DFT results

We ran r²SCAN on the (11-20) surface of ilmenite NiTiO3 (space group R-3) (10.0 Å film) (remark: not the ground state) and found that its surface energy γ is 1.58 J/m².
When the (010) surface of Y2ScZr3N6 (space group C2/m) (14.7 Å film) is calculated with r2SCAN+SOC (remark: doubtful: it includes the strain energy of another functional's geometry), the surface energy γ is 2.51 J/m².
We ran rigid-ion Morse (force field) on the (001) surface plane of MgZrTiO$_{5}$ (space group C2/m) (10.2 Å thin film) and found that its surface energy γ is 2.48 J/m².
When the (100) surface plane of Cs$_{2}$Rb$_{2}$OAt$_{2}$ (space group I4/mmm) (5.7 Å thin film) is calculated with LDA (remark: doubtful: it includes the strain energy of another functional's geometry), the surface energy γ is 0.20 J/m².
We ran LDA on the (010) surface of CsClF2 (space group Pnnm) (7.6 Å film) (remark: doubtful: it includes the strain energy of another functional's geometry) and found that its surface energy γ is 0.11 J/m².
We ran HSE06 on the (001) surface plane of Ta$_{2}$Mo$_{3}$ (space group P4/mmm) (8.0 Å thin film) (remark: doubtful: it includes the strain energy of another functional's geometry) and found that its surface energy γ is 4.21 J/m².
We ran MACE-MPA-0+D3(BJ) (machine-learned potential) on the (110) surface plane of magnesium sulphate (space group I4$_{1}$/amd) (4.7 Å thin film) and found that its surface energy γ is 0.69 J/m².
We ran PET-OMat-S (machine-learned potential) on the (110) surface plane of TaPd$_{5}$Al$_{4}$ (space group P4/mmm) (4.2 Å thin film) and found that its surface energy γ is 1.38 J/m².
When the (100) surface of Cu2CdSiS4 (space group I-42m) (13.5 Å film) is calculated with HISS (remark: doubtful: it includes the strain energy of another functional's geometry), the surface energy γ is 0.91 J/m².
When the (0001) surface plane of TaW$_{2}$Mo$_{2}$ (space group R$\bar{3}$m) (4.6 Å thin film) is calculated with GGA-PBEsol, the surface energy γ is 3.27 J/m².
We ran EAM (force field) on the (001) surface plane of Pd$_{4}$Ag$_{5}$ (space group I4/mmm) (6.0 Å thin film) and found that its surface energy γ is 1.22 J/m².
When the (010) surface plane of Ba$_{2}$PtAs$_{2}$ (space group C2/m) (6.4 Å thin film) is calculated with GGA-PBEsol, the surface energy γ is 0.79 J/m².
When the (100) surface plane of TiCu$_{3}$ (space group Pmmn) (8.5 Å thin film) is calculated with PET-OMAD-S (machine-learned potential), the surface energy γ is 1.91 J/m².
When the (100) surface plane of Fe$_{2}$Pd$_{6}$Cu (space group Fmmm) (5.8 Å thin film) is calculated with EAM (force field), the surface energy γ is 1.68 J/m².
We ran GGA-PBEsol on the (100) surface plane of Hg$_{2}$SnSiAs$_{4}$ (space group I$\bar{4}$) (15.0 Å thin film) and found that its surface energy γ is 0.55 J/m².
When the (010) surface plane of double perovskite MgLa$_{2}$PtO$_{6}$ (11.3 Å thin film) is calculated with HSE06, the surface energy γ is 1.52 J/m².
We ran MACE-MPA-0 (machine-learned potential) on the (101) surface plane of Hf$_{4}$CuP (space group P4/mcc) (4.0 Å thin film) and found that its surface energy γ is 1.70 J/m².
When the (10-10) surface of CaAuSb (space group P63mc) (12.1 Å film) is calculated with GGA-PBEsol, the surface energy γ is 0.97 J/m².
We ran MACE-MPA-0 (machine-learned potential) on the (100) surface plane of ZnVO$_{3}$ (space group Pnma) (5.1 Å thin film) and found that its surface energy γ is 0.71 J/m².
We ran GGA-PBEsol on the (110) surface plane of SrMgLaIn (space group F$\bar{4}$3m) (8.4 Å thin film) and found that its surface energy γ is 0.71 J/m².
We ran BLYP on the (100) surface plane of RuRhNi$_{2}$ (space group I$\bar{4}$m2) (5.4 Å thin film) (remark: doubtful: it includes the strain energy of another functional's geometry) and found that its surface energy γ is 2.02 J/m².
When the (010) surface of TaW3 (space group Immm) (4.5 Å film) is calculated with rMS-RPBEl (remark: doubtful: it includes the strain energy of another functional's geometry), the surface energy γ is 3.21 J/m².
When the (110) surface plane of YbHg (space group Pm$\bar{3}$m) (15.6 Å thin film) is calculated with r²SCAN, the surface energy γ is 0.87 J/m².
We ran PET-OMat-S (machine-learned potential) on the (001) surface plane of Rh$_{6}$Zn$_{5}$B (space group Immm) (12.2 Å thin film) and found that its surface energy γ is 1.42 J/m².
When the (11$\bar{2}$0) surface plane of indium bismuthide (space group P$\bar{6}$m2) (5.1 Å thin film) is calculated with optPBE-vdW (remark: doubtful: it includes the strain energy of another functional's geometry), the surface energy γ is 0.33 J/m².
We ran r²SCAN on the (10-10) surface of InTeS2 (space group R-3m) (10.9 Å film) and found that its surface energy γ is 0.34 J/m².
When the (010) surface plane of Sr$_{2}$ZnGeN (space group P2$_{1}$/m) (5.6 Å thin film) is calculated with optB88-vdW (remark: doubtful: it includes the strain energy of another functional's geometry), the surface energy γ is 0.99 J/m².
We ran PET-MAD-S 1.6 (machine-learned potential) on the (100) surface plane of Ag$_{4}$Zn$_{3}$ (space group I4/mmm) (6.1 Å thin film) (remark: doubtful: the cells may differ in a second way, such as a distortion that only some of them made, so their differences needn't come from the stated change) and found that its surface energy γ is 1.04 J/m².
When the (11$\bar{2}$0) surface plane of Ti$_{2}$PdN (space group R$\bar{3}$m) (4.4 Å thin film) is calculated with r2SCAN+D3(BJ), the surface energy γ is 2.60 J/m².
We ran r²SCAN on the (110) surface plane of CdZnS$_{2}$ (space group Pmn2$_{1}$) (6.8 Å thin film) and found that its surface energy γ is 0.41 J/m².
When the (100) surface plane of MgHg$_{2}$SSe$_{2}$ (space group Cmc2$_{1}$) (12.7 Å thin film) is calculated with LDA (remark: doubtful: it includes the strain energy of another functional's geometry), the surface energy γ is 0.28 J/m².
We ran r2SCAN+SOC on the (100) surface of HfTi2N (space group Cmmm) (6.8 Å film) and found that its surface energy γ is 2.08 J/m².